Crystal & Space group & Method & Result \\
\hline
BaAg2Ta2O7 & I4/mmm & r²SCAN & m*$_{DOS}$ (electrons) 0.61 m_0; effective density of states in the conduction band at 300 K 1.2e+19 per cm³; spacing of the two lowest CBs 0.83 eV; effective hole mass 2.2 m_0; hole DOS effective mass 5.0 m_0; N$_V$ (300 K) 2.8e+20 per cm³ \\
Sc3WB7 & Cmcm & r²SCAN & atomic volume 10.4 A^3/atom \\
C10H20Cl2CuN4O10 & P-1 & r2SCAN+rVV10 & average N Bader charge -1.30 e; average H Bader charge 0.42 e; average Cu Bader charge 1.20 e; average C Bader charge 0.85 e; average O Bader charge -1.25 e; average Cl Bader charge -0.19 e \\
Ba5Os3O15Cl & P63cm & r²SCAN & average Ba Bader charge 1.66 e; average Os Bader charge 2.63 e; average Cl Bader charge -0.83 e; average O Bader charge -1.03 e \\
Al$_2$LaPd$_4$Y & P-6m2, No. 187 & r²SCAN & EFG tensor eigenvalue V$_{zz}$ for Al 3.51 ×10²¹ V/m²; Al-site field-gradient asymmetry parameter 0.00; magnitude of e²qQ/h at the Al site 12.4 MHz; max. NQR freq. (Al) 3.73 MHz \\
Sn4SbTe7 & P-3m1 & r2SCAN+rVV10 & plasma frequency 2.53 eV; rms Fermi velocity ⟨v_F²⟩^(1/2) 4.27 ×10⁵ m/s; bulk resistivity × electron mean free path 35.0 ×10⁻¹⁶ Ω m²; lowest plasma frequency ω$_p$ 2.08 eV; largest principal plasma frequency 2.73 eV; product of resistivity and electron mean free path along the most favourable axis 31.1 ×10⁻¹⁶ Ω m² \\
Zn(H$_2$PO$_4$)$_2$·2H$_2$O & P2$_1$/c, No. 14 & r2SCAN+rVV10 & average Zn Bader charge 1.47 e; average H Bader charge 0.66 e; average P Bader charge 3.88 e; average O Bader charge -1.45 e \\
C$_{11}$H$_9$Cl$_2$NO$_5$ & P-1, No. 2 & r2SCAN+rVV10 shifted to the HSE06 gap & n(0) 1.89; clamped-ion dielectric permittivity ε(∞) 3.58; refractive index at 589 nm 2.06; birefringence in the long-wavelength limit 0.536; Δn at 589 nm 0.623; absorption threshold for vertical transitions at α = 1 μm⁻¹ 2.35 eV \\
Ga$_5$MnV & Cmmm, No. 65 & r²SCAN & n(V 3d) per atom summed over filled states 4.1; DOS-weighted average of E − E$_F$ over occupied V 3d states -1.73 eV; n(Mn 3d) per atom summed over filled states 5.8; DOS-weighted average of E − E$_F$ over occupied Mn 3d states -2.47 eV; n(Ga 4s) per atom summed over filled states 1.0; DOS-weighted average of E − E$_F$ over occupied Ga 4s states -6.94 eV \\
C$_{20}$H$_{24}$CdCl$_2$N$_8$ & P-1, No. 2 & r2SCAN+rVV10 & ΔH$_f$ -0.14 eV per atom \\
F$_3$IPb$_2$ & Cmcm, No. 63 & r2SCAN shifted to the HSE06 gap & absorption threshold for vertical transitions at α = 1 μm⁻¹ 4.00 eV; calculated onset energy in excess of the band gap E$_g$ 0.08 eV; absorption threshold for vertical transitions at α = 10 μm⁻¹ 4.40 eV; α$_{direct}$ at λ = 589 nm 0.00 per μm; limiting efficiency of a 0.5-micrometre-thick solar cell based on the direct absorption spectrum 0.0 % \\
C22H14N2 & P-1 & r2SCAN+SOC & VB spin splitting 0.00 meV; VB spin-splitting coefficient α 0.00 eV Å; conduction-electron spin splitting 0.00 meV; linear spin-splitting coefficient of the conduction band 0.00 eV Å \\
Ti4AgGa5 & P4/mmm & r²SCAN & CIE L* 75; colour parameter a* 2; yellowness (b*) 1; C* value in CIELAB color space 2 \\
MgPd5Si & P4/mmm & r²SCAN & average Bader volume per Mg atom 5.5 Å³; average Bader volume per Pd atom 18.3 Å³; average Bader volume per Si atom 9.7 Å³ \\
NiCu5Al6 & Cmmm & r²SCAN & imaginary part of the dielectric constant due to interband transitions at 0.5 eV 27; imaginary part of the dielectric constant due to interband transitions at 0.75 eV 26; imaginary part of the dielectric constant due to interband transitions at 1 eV 42; imaginary part of the dielectric constant due to interband transitions at 1.25 eV 36; imaginary part of the dielectric constant due to interband transitions at 1.5 eV 45; imaginary part of the dielectric constant due to interband transitions at 2 eV 34 \\
Au$_4$Mg$_2$ScZn & R-3m, No. 166 & r²SCAN & width of the photon-energy range with hyperbolic dispersion 0.00 eV; mean imaginary part of the interband dielectric function from 800 to 2500 nm 49 \\